First-principles data

[r²SCAN] Nb2FeBa3O9(110) slab (space group P-3m1, #164): specific surface energy = 1.01 J/m^2
[r²SCAN] AlHf2Si2(210) slab (space group P4/mbm, #127): specific surface energy = 1.46 J/m^2